Simulation summary

monoclinic LiNbO3 (lithium metaniobate) (C2/m, no. 12), +2% biaxial strain in the (001) plane, other dimensions held by PBE => strain energy per atom 7.267 meV per atom, mean in-plane stress σ_∥ (positive = tensile) 4.614 GPa
orthorhombic Ga2AlP3 (gallium aluminum phosphide) (Cmc2_1, no. 36), +0.8% biaxial strain in the (100) plane by PET-OMat-S (machine-learned potential) => strain energy per atom 1.395 meV per atom, mean in-plane stress σ_∥ (positive = tensile) 1.332 GPa
trigonal Al3P2As (P3m1, no. 156), -3.6% biaxial strain in the (0001) plane, other dimensions held by PET-OMAD-S (machine-learned potential) => strain energy per atom 35.47 meV per atom, mean in-plane stress σ_∥ (positive = tensile) -8.007 GPa
orthorhombic Ti-V-Ga compound TiVGa5 (Pmc2_1, no. 26), +2% biaxial strain in the (010) plane, other dimensions held by PET-OMAD-S (machine-learned potential) => strain energy per atom 9.366 meV per atom, mean in-plane stress σ_∥ (positive = tensile) 4.642 GPa
cubic Hf4Co7Ge6 (hafnium cobalt germanide) (Im-3m, no. 229), +2.4% biaxial strain in the (110) plane by PET-OMat-S (machine-learned potential) => strain energy per atom 16.86 meV per atom, mean in-plane stress σ_∥ (positive = tensile) 7.587 GPa
In3GaP4 (Amm2), +3.38% shear strain between [100] and [010] by PBE => strain energy per atom 2.068 meV per atom, shear stress 0.772 GPa
orthorhombic SnGeO4 (Pmn2_1, no. 31), +1% uniaxial strain along [100] by MACE-MPA-0+D3(BJ) (machine-learned potential) => strain energy per atom 0.922 meV per atom, axial stress under uniaxial loading (tensile positive) 2.746 GPa
TiSn2SSe5 (P3m1), -1.5% uniaxial strain along [11-20] by PET-OMat-S+D3(BJ) (machine-learned potential) => strain energy per atom 1.534 meV per atom, axial stress under uniaxial loading (tensile positive) -1.421 GPa
tetragonal Ti-Ni-Cu-Al compound TiNiCu2Al8 (P422, no. 89), -1.2% biaxial strain in the (110) plane by EAM (force field) => strain energy per atom 0.656 meV per atom, mean in-plane stress σ_∥ (positive = tensile) -0.511 GPa
hexagonal La2Mn2I (lanthanum manganese iodide) (P-6m2, no. 187), +3% shear strain between [1-100] and [0001] by PET-OMAD-S (machine-learned potential) => strain energy per atom 2.205 meV per atom, shear stress 1.003 GPa
α-PbO2-type titanium(IV) oxide, +1.2% biaxial strain in the (010) plane by Buckingham (force field) => strain energy per atom 3.364 meV per atom, mean in-plane stress σ_∥ (positive = tensile) 4.440 GPa
zircon thorium orthogermanate, -1% uniaxial strain along [100] by PBEsol => strain energy per atom 1.140 meV per atom, axial stress under uniaxial loading (tensile positive) -2.564 GPa
Sn3PbS2Se2, two-dimensional (2D) nanosheet, -0.75% biaxial strain in its plane by SevenNet-l3i5 (machine-learned potential) => strain energy per atom 0.737 meV per atom, mean in-plane stress (σ_xx + σ_yy)/2 (negative in compression) -0.345 N/m
orthorhombic CsFeS2 (cesium iron sulfide) (Immm, no. 71), +3% biaxial strain in the (001) plane by SevenNet-0 (machine-learned potential) => strain energy per atom 5.332 meV per atom, mean in-plane stress σ_∥ (positive = tensile) 0.910 GPa
rhombohedral SnSiC2 (R3m, no. 160), +2.4% biaxial strain in the (0001) plane by RPBE+D3 => strain energy per atom 17.03 meV per atom, mean in-plane stress σ_∥ (positive = tensile) 8.250 GPa
rhombohedral Zn2SSe (R3m, no. 160), +2.25% uniaxial strain along [1-100] by PBE => strain energy per atom 2.537 meV per atom, axial stress under uniaxial loading (tensile positive) 1.832 GPa
tetragonal MgZnO2 (magnesium zinc oxide) (I-42d, no. 122), +0.5% biaxial strain in the (100) plane by MACE-MPA-0 (machine-learned potential) => strain energy per atom 0.201 meV per atom, mean in-plane stress σ_∥ (positive = tensile) 0.519 GPa
monoclinic HfTiO4 (hafnium titanate) (Pc, no. 7), +3.6% uniaxial strain along [010], other dimensions held by PBE => strain energy per atom 12.05 meV per atom, axial stress under uniaxial loading (tensile positive) 9.801 GPa
monoclinic GeSi2O6 (C2, no. 5), +2.4% biaxial strain in the (010) plane by LDA => strain energy per atom 5.234 meV per atom, mean in-plane stress σ_∥ (positive = tensile) 2.841 GPa
triclinic Sn4Ge4Te9S3 (P1, no. 1), -4.5% uniaxial strain along [100] by LDA (remark: doubtful: it includes the strain energy of another functional's geometry) => strain energy per atom -0.597 meV per atom
Cs2O (R-3m), -3% biaxial strain in the (0001) plane by PET-OMat-S (machine-learned potential) => strain energy per atom 5.366 meV per atom, mean in-plane stress σ_∥ (positive = tensile) -0.765 GPa
Ge2Y2Te5 (P-3m1), +1.5% biaxial strain in the (0001) plane, other dimensions held by rVV10 => strain energy per atom 3.770 meV per atom, mean in-plane stress σ_∥ (positive = tensile) 1.212 GPa
Na2BiSbO6 (R3), +1% biaxial strain in the (0001) plane by r²SCAN => strain energy per atom 2.040 meV per atom, mean in-plane stress σ_∥ (positive = tensile) 2.579 GPa
rhombohedral SnGeSi3 (R3m, no. 160), +2% biaxial strain in the (0001) plane by MACE-MPA-0 (machine-learned potential) => strain energy per atom 7.738 meV per atom, mean in-plane stress σ_∥ (positive = tensile) 2.553 GPa
InGaAlSb3 (P3m1), +2.25% uniaxial strain along [1-100], other dimensions held by PET-OMat-S (machine-learned potential) => strain energy per atom 3.820 meV per atom, axial stress under uniaxial loading (tensile positive) 1.661 GPa
MgLaTl (P-62m), +1.6% uniaxial strain along [11-20], other dimensions held by PBEsol => strain energy per atom 1.861 meV per atom, axial stress under uniaxial loading (tensile positive) 1.323 GPa
ZnHgSSe (R3m), +2% uniaxial strain along [11-20] by MACE-MPA-0 (machine-learned potential) => strain energy per atom 1.590 meV per atom, axial stress under uniaxial loading (tensile positive) 1.004 GPa
tetragonal K3ZnH5 (potassium zinc hydride) (I4/mcm, no. 140), +1.5% biaxial strain in the (100) plane, other dimensions held by PBEsol => strain energy per atom 0.083 meV per atom, mean in-plane stress σ_∥ (positive = tensile) 0.673 GPa
cubic Sc3AlN4 (scandium aluminum nitride) (P-43m, no. 215), +1.5% uniaxial strain along [110] by SevenNet-0+D3(BJ) (machine-learned potential) => strain energy per atom 1.349 meV per atom, axial stress under uniaxial loading (tensile positive) 2.148 GPa
HfZrNb2O8 (Pm), -1.5% uniaxial strain along [001] by PBEsol => strain energy per atom 1.425 meV per atom, axial stress under uniaxial loading (tensile positive) -2.531 GPa
SnSi2O6 (C222), -1.5% biaxial strain in the (100) plane by MACE-MPA-0 (machine-learned potential) => strain energy per atom 2.924 meV per atom, mean in-plane stress σ_∥ (positive = tensile) -1.903 GPa
monoclinic Ge5Si11 (Pm, no. 6), +1% biaxial strain in the (001) plane by Tersoff (force field) => strain energy per atom 2.620 meV per atom, mean in-plane stress σ_∥ (positive = tensile) 1.995 GPa